Computed values

Compound & Case & Theory & Remark & Result \\
\hline
In–P bond scission in In(OH)$_2$(H$_2$O)-PH$_2$, a molecular model of InP, via acidic hydrolysis with H$_3$O⁺ in water & hydrolysis, 1 extra explicit water, 1 M etchant & ωB97M-V/SMD//B3LYP-D4 & this method missed its lab check; the change with temperature is unreliable; the metal has fewer neighbors than in many solids, so may react far more easily than its film; the metal may hold too few waters; with so few waters the barrier may be far off; ωB97M-V's barriers on metals are below measured ones & ΔG‡(80 °C, largest rise from reactants or any earlier minimum) 114.5 kJ/mol; common logarithm of the transition-state theory (TST) rate per bond per second in 1 molar etchant at 80 °C -4.1; ΔG‡(160 °C, largest rise from reactants or any earlier minimum) 118.7 kJ/mol; common logarithm of the transition-state theory (TST) rate per bond per second in 1 molar etchant at 160 °C -1.4 \\
aqueous HF$_2$⁻ cleavage of the Sn-O bond in Sn(OH)$_3$-OGa(OH)$_2$(H$_2$O), a cluster model of an oxide of In, Ga, Zn or Sn (e.g. IGZO, ITO) & 1 M etchant, 3 more waters treated explicitly, bond from the metal to the incoming group forms first & ωB97M-V/SMD//B3LYP-D4 & this method missed its lab check; the change with temperature is unreliable; the metal has fewer neighbors than in many solids, so may react far more easily than its film; the metal may hold too few waters; ωB97M-V's barriers on metals are below measured ones; forms with a further bridge, which can be much lower, were left out & ΔG‡(80 °C, largest rise from reactants or any earlier minimum) 38.9 kJ/mol; common logarithm of the transition-state theory (TST) rate per bond per second in 1 molar etchant at 80 °C 7.1 \\
In–N bond cleavage in In(NH$_2$)$_2$(NH$_3$)-NHIn(NH$_2$)$_2$(NH$_3$) (a cluster model of InN) by F⁻ in aqueous solution & 1 M etchant, 3 more waters treated explicitly, bond from the metal to the incoming group forms first & ωB97M-V/SMD//B3LYP-D4 & this method missed its lab check; the change with temperature is unreliable; the metal has fewer neighbors than in many solids, so may react far more easily than its film; the metal may hold too few waters; ωB97M-V's barriers on metals are below measured ones; forms with a further bridge, which can be much lower, were left out & ΔG‡(80 °C, largest rise from reactants or any earlier minimum) 42.7 kJ/mol; common logarithm of the transition-state theory (TST) rate per bond per second in 1 molar etchant at 80 °C 6.5 \\
Ge–Ge bond-breaking reaction of NH$_4$⁺/HF$_2$⁻ with GeH(GeH$_3$)$_2$-GeH$_3$, a cluster model for germanium, in water & extra explicit H2O: 3, etchant: 1 mol/L, preassociated, pathway: direct, no adduct & ωB97M-V/SMD//B3LYP-D4 & this method missed its lab check; the change with temperature is unreliable; rough, as its top isn't a saddle; ωB97M-V's barriers for Ge and SiGe are far above those from measured etch rates & ΔG‡(80 °C, largest rise from reactants or any earlier minimum) 165.6 kJ/mol; per-bond log10 TST rate (rate in s⁻¹) for 1 M preassociated etchant at T = 80 °C -11.6 \\
aqueous HF$_2$⁻ cleavage of the Sn-O bond in Sn(OH)$_3$-OIn(OH)$_2$(H$_2$O), a cluster model of an oxide of In, Ga, Zn or Sn (e.g. IGZO, ITO) & 1 M etchant, 3 more waters treated explicitly, bond from the metal to the incoming group forms first & ωB97M-V/SMD//B3LYP-D4 & this method missed its lab check; the change with temperature is unreliable; the metal has fewer neighbors than in many solids, so may react far more easily than its film; the metal may hold too few waters; ωB97M-V's barriers on metals are below measured ones; forms with a further bridge, which can be much lower, were left out & ΔG‡(80 °C, largest rise from reactants or any earlier minimum) 69.8 kJ/mol; common logarithm of the transition-state theory (TST) rate per bond per second in 1 molar etchant at 80 °C 2.5 \\
SiH(OH)$_2$-SiH$_3$ + OH⁻ + N(CH$_3$)$_4$⁺ (aqueous Si–Si cleavage, Si cluster model) & 3 more waters included explicitly, 1 mol dm⁻³ etchant with its components already associated, proceeds associatively & ωB97M-V/SMD//B3LYP-D4 & this method missed its lab check; the change with temperature is unreliable; rough, as its top isn't a saddle & ΔG‡(80 °C, largest rise from reactants or any earlier minimum) 50.7 kJ/mol; per-bond log10 TST rate (rate in s⁻¹) for 1 M preassociated etchant at T = 80 °C 5.4 \\